crystal & symmetry & system & method & remark & result \\
\hline
hexagonal NbW$_2$MoS$_8$ & P$\bar{6}$m2 & - & GFN1-xTB (tight binding) & doubtful: it relaxed to a cell whose proportions differ from the given one's by over 8% & density of states within about 0.4 eV of the Fermi energy 0.241 states/eV per atom; isotropic shear modulus μ (Hill approximation) 27.19 GPa; modulus of elasticity (Hill average) 70.64 GPa; c$_{11}$ 167.5 GPa; c$_{12}$ 40.60 GPa; c$_{13}$ 14.23 GPa \\
rhombohedral MoRh & R$\bar{3}$m & neutral $\mathrm{Rh_{Mo}}$ center, -1% equibiaxial strain in (0001) ∥ cubic {111}, supercell size: 32 atoms & WC & - & density of states within about 0.4 eV of the Fermi energy 0.966 states/eV per atom \\
Ag (elemental silver) & - & - & r2SCAN+rVV10 & doubtful & density of states within about 0.4 eV of the Fermi energy 0.267 states/eV per atom \\
trigonal RuFeCl$_6$ & P$\bar{3}$1m & - & rev-vdW-DF2 & - & density of states within about 0.4 eV of the Fermi energy 0.807 states/eV per atom; spin polarisation near the Fermi level 0.11 %; largest local magnetic moment (spin contribution) 3.541 μ_B \\